CSi₃ (#156), (112̄0) facet, 6.7 Å thick layer | LDA | electron affinity (EA) 4.74 eV
Hf₃SeS₅ (#157), two-dimensional crystal, 2 monolayers | PBE+D3(BJ) | electron affinity (EA) 5.15 eV
WMoSe4 (Pmma), sheet, 4 layers | PBE+D3(BJ) | electron affinity (EA) 3.98 eV
ordered Sn₀.₂Ge₀.₈S₀.₂Te₀.₈ (#8), (010) facet, 8.4 Å thick layer | WC | electron affinity (EA) 4.01 eV